Computed values

Formula, Case, Method, Mean Mn–Cl bond distance [Å], Average Mn–O distance to the coordinated water molecules [Å], n_HB donated to outer-shell waters, H-bond count with outer waters (solute as acceptor)
aqueous [MnCl3(H2O)3], "octahedral, quintet", B3LYP-D4/C-PCM with 12 explicit outer waters, 2.313, 2.181, 6, 3
MnCl₂(H₂O)₄⁺ (aq), "octahedral coordination, spin multiplicity 5", B3LYP-D4/C-PCM with 12 explicit outer waters, 2.300, 2.117, 8, 2